Simulation summary

formula  method  remark  result
C2H5_ads → CH3CH_ads + H_ads on silicon-terminated TaSi2(10-12)  harmonic transition-state theory on rev-vdW-DF2  this method missed its lab check on barriers  log10 of the forward rate constant in s⁻¹ at 200 °C 6.3; log10 of the forward rate constant in s⁻¹ at 300 °C 7.5; log10 of the forward rate constant in s⁻¹ at 400 °C 8.3; log10 of the reverse rate constant in s⁻¹ at 300 °C, per site at unit coverages 8.5
the reaction SiF2I2* → SiFI2* + F* on Si-terminated hexagonal MoSi2(10-11)  harmonic transition-state theory on rev-vdW-DF2  this method missed its lab check on barriers  log10 of the forward rate constant in s⁻¹ at 200 °C 3.9; log10 of the forward rate constant in s⁻¹ at 300 °C 5.4; log10 of the forward rate constant in s⁻¹ at 400 °C 6.4; log10 of the reactive sticking coefficient at 300 °C -7.3
cyclo[CH(SiCl)CHCHCHCH]* → Cp(ads) + SiCl* on the Co/Si-terminated (110) surface of CoSi2  harmonic transition-state theory on r2SCAN+rVV10//rev-vdW-DF2  the same calculation in rev-vdW-DF2 missed its lab check on barriers  log10 of the forward rate constant in s⁻¹ at 200 °C 5.4; log10 of the forward rate constant in s⁻¹ at 300 °C 7.0; log10 of the forward rate constant in s⁻¹ at 400 °C 8.1; log10 of the reverse rate constant in s⁻¹ at 300 °C, per site at unit coverages 2.3
Sc(C2H5)Cl2* + H* → ScCl2* + C2H6* step on the (111) surface of Al3Sc with mixed Al/Sc termination  harmonic transition-state theory on r2SCAN+rVV10//rev-vdW-DF2  the same calculation in rev-vdW-DF2 missed its lab check on barriers  log10 of the forward rate constant in site⁻¹ s⁻¹ at 200 °C and unit coverages -1.4; log10 of the forward rate constant in site⁻¹ s⁻¹ at 300 °C and unit coverages 1.3; log10 of the forward rate constant in site⁻¹ s⁻¹ at 400 °C and unit coverages 3.2; log10 of the reverse rate constant in s⁻¹ at 300 °C, per site at unit coverages 1.6
the reaction SiHI* → SiH* + I* on Mo(321)  harmonic transition-state theory on RPBE//rev-vdW-DF2  the saddle is mainly another motion than the bond's breaking  log10 of the forward rate constant in s⁻¹ at 200 °C 9.3; log10 of the forward rate constant in s⁻¹ at 300 °C 9.8; log10 of the forward rate constant in s⁻¹ at 400 °C 10.2; log10 of the reverse rate constant in s⁻¹ at 300 °C, per site at unit coverages -4.8
WOCl4* + Al* -> WOCl3* + AlCl* on W (110)  harmonic transition-state theory on RPBE//rev-vdW-DF2  the barrier may be too low, as DFT didn't follow the whole path  log10 of the forward rate constant in site⁻¹ s⁻¹ at 200 °C and unit coverages 8.8; log10 of the forward rate constant in site⁻¹ s⁻¹ at 300 °C and unit coverages 9.6; log10 of the forward rate constant in site⁻¹ s⁻¹ at 400 °C and unit coverages 10.1; log10 of the reverse rate constant in s⁻¹ at 300 °C, per site at unit coverages -5.7
CCHCO(ads) → CCHC(ads) + O(ads) on the Ir(211) surface  harmonic transition-state theory on RPBE//rev-vdW-DF2  -  log10 of the forward rate constant in s⁻¹ at 200 °C -8.1; log10 of the forward rate constant in s⁻¹ at 300 °C -4.6; log10 of the forward rate constant in s⁻¹ at 400 °C -2.1; log10 of the reverse rate constant in s⁻¹ at 300 °C, per site at unit coverages -3.4
CH3CH2CH2* dissociation to CH3CHCH2* and H* on the Mo/N termination of β-Mo2N(001)  harmonic transition-state theory on r2SCAN+rVV10//rev-vdW-DF2  the same calculation in rev-vdW-DF2 missed its lab check on barriers  log10 of the forward rate constant in s⁻¹ at 200 °C 9.2; log10 of the forward rate constant in s⁻¹ at 300 °C 9.8; log10 of the forward rate constant in s⁻¹ at 400 °C 10.3; log10 of the reverse rate constant in s⁻¹ at 300 °C, per site at unit coverages 5.2